Simulation summary

Calculations on the (100) surface of Cu2InAlTe4 [I-42m] (12.2 Å film) with HISS yield a theoretical E_gap of 1.6 eV. Calculations on a neutral vacant Se site (site 1 of 5) in a sheet of Hf2SSe5Ta (27-atom cell) with HISS (remark: doubtful) yield a N(E) within ~0.4 eV of EF of 0.214 states/eV per atom. With r2SCAN, we obtain for a neutral vacant Te site (site 2 of 3) in SSeTe6Zn8 [Pmm2] (32-atom cell, from the pure elements) an E_f of 3.2 eV. Calculations on InIr4Ti3 [P4/mmm] with MS1 yield a N(E) within ~0.4 eV of EF of 0.538 states/eV per atom. Calculations on C-site F (site 1 of 8) in 24R-CSi [R3m] (4.17% F) with r2SCAN yield a theoretical energy of the lowest unoccupied state relative to the highest occupied state of 0.000 eV. Calculations on Sr2Ga3Al [P-6m2] with LDA yield a N(E) within ~0.4 eV of EF of 0.451 states/eV per atom. Calculations on CuPd14Ta [P4/mmm] with r2SCAN yield a N(E) within ~0.4 eV of EF of 0.949 states/eV per atom. Calculations on a neutral vacant Ge site in GeSi2 [I41/amd] (30-atom cell, Ge-rich) with HSE06 (remark: doubtful: it includes the strain energy of another functional's geometry) yield an E_f of 4.3 eV. With N12, we obtain for Al3As3InP [P3m1] a theoretical E_gap of 1.1 eV. Calculations on a neutral vacant Ag site in AgAlAu2Te4 [I-42m] (32-atom cell) with PBEsol yield a N(E) within ~0.4 eV of EF of 0.562 states/eV per atom. With OFR2, we obtain for a neutral Si vacancy in FeAlSi [I4mm] (27-atom cell) a N(E) within ~0.4 eV of EF of 0.247 states/eV per atom, an electron spin polarization in an energy window around EF of 61.11 %, a total spin moment ms of the cell of 5 μB and a maximum spin magnetic moment on a single atom of 0.817 μB. With r2SCAN, we obtain for a (1 1 0) slab of Cu4PdZn5 [P4/mmm] (4.2 Å film) an average nearest-neighbor distance ⟨dNN⟩ of 2.529 angstrom and a smallest interatomic separation of 2.520 angstrom.